compound, symmetry, case, theory, remark, result
monoclinic Rh4NiZn (010), C2/m, 3.9 Å film, DFT (r2SCAN), -, WF 4.25 eV
trigonal Nb3W2Mo4 (10-10), P-3m1, 15.5 Å film, DFT (PBEsol), -, surface formation energy 3.35 J/m²
RuPdP, F-43m, "(110) surface, 9.8 Å film", DFT (r2SCAN), -, surface formation energy 1.66 J/m²
orthorhombic RhCu2Al4, Cmmm, -, DFT (PBEsol), -, density of states within about 0.4 eV of the Fermi energy 0.234 states/eV per atom
monoclinic La5TaNbO12, C2, -, DFT (PBEsol), -, density of states within about 0.4 eV of the Fermi energy 0.102 states/eV per atom; enthalpy of mixing ΔH_mix from the C2/m end members La5Nb2O12 and La5Ta2O12 -2.062 meV/atom
InAl4As4Sb, R3m, "(11-20) surface, 6.2 Å film", HISS, -, conduction band minimum below the vacuum level 4.74 eV
monoclinic CaNi2In2 (010), C2/m, 11.9 Å film, TM, doubtful: it includes the strain energy of another functional's geometry, surface formation energy 1.28 J/m²
triclinic AuGaTe3 (010), P-1, 12.8 Å film, DFT (r2SCAN), -, conduction band minimum below the vacuum level 4.57 eV